DFT results

Calculations on CaAu2Al3 (space group C2/m) with r2SCAN yield a hyperbolic window width of 0.00 eV and an average interband ε₂ between 800 and 2500 nm of 35.